clean Ta(110), ordered monolayer of the amine C6H7N (R-NH2 → RNH2*, R = phenyl), packing density 3.72 molecules/nm², 2 per supercell | optB88-vdW on rev-vdW-DF2 geometries (remark: not checked against measurements; a ring has leant over, and binds through its carbons) | reaction energy per molecule (from the uncoated surface and the gas, negative if favourable) -1.63 eV
clean Ni(111), ordered monolayer of the phosphonic acid C12H11O3P (R-PO(OH)2 → RPO3H* + ½ H2, R = biphenyl-4-yl), packing density 3.85 molecules/nm², 2 per supercell | rev-vdW-DF2 (remark: not checked against measurements) | reaction energy per molecule (from the uncoated surface and the gas, negative if favourable) -2.14 eV | reaction energy per area (from the uncoated surface and the gas, negative if favourable) -8.2 eV/nm² | work function of the uncoated surface 5.37 eV
pristine (10-10) face of GaN, ordered monolayer of the alcohol C18H38O (R-OH → RO* + H*, R = octadecyl, H* on a surface anion), packing density 3.04 molecules/nm², 1 per supercell | rev-vdW-DF2 (remark: not checked against measurements) | reaction energy per molecule (from the uncoated surface and the gas, negative if favourable) -3.83 eV | reaction energy per area (from the uncoated surface and the gas, negative if favourable) -11.7 eV/nm²
pristine (110) face of RuAl, ordered monolayer of the alkyne C20H38 (R-C≡CH → RCC* + ½ H2, R = octadecyl), packing density 3.19 molecules/nm², 2 per supercell | r²SCAN+rVV10 on rev-vdW-DF2 geometries (remark: not checked against measurements; r2SCAN+rVV10's magnetism here may be an artefact) | reaction energy per molecule (from the uncoated surface and the gas, negative if favourable) -3.80 eV | work function of the uncoated surface 4.82 eV
pristine (10-10) face of AlN, ordered monolayer of the alcohol C18H38O (R-OH → RO* + H*, R = octadecyl, H* on a surface anion), packing density 2.59 molecules/nm², 2 per supercell | BEEF-vdW on rev-vdW-DF2 geometries (remark: not checked against measurements) | reaction energy per molecule (from the uncoated surface and the gas, negative if favourable) -4.15 eV
clean Pt(111), ordered monolayer of the alcohol C4H10O (R-OH → RO* + ½ H2, R = butyl), packing density 3.75 molecules/nm², 1 per supercell | optB88-vdW on rev-vdW-DF2 geometries (remark: not checked against measurements) | reaction energy per molecule (from the uncoated surface and the gas, negative if favourable) -0.08 eV
clean Ir(111), ordered monolayer of the carboxylic acid C9H18O2 (R-COOH → RCOO* + ½ H2, R = octyl), packing density 5.24 molecules/nm², 1 per supercell | r²SCAN+rVV10 on rev-vdW-DF2 geometries (remark: not checked against measurements; a thicker slab probably binds a little more strongly) | reaction energy per molecule (from the uncoated surface and the gas, negative if favourable) -1.49 eV
pristine (110) face of NiAl, ordered monolayer of the carboxylic acid C7HF5O2 (R-COOH → RCOO* + ½ H2, R = pentafluorophenyl), packing density 3.46 molecules/nm², 2 per supercell | optB88-vdW on rev-vdW-DF2 geometries (remark: not checked against measurements) | reaction energy per molecule (from the uncoated surface and the gas, negative if favourable) -2.23 eV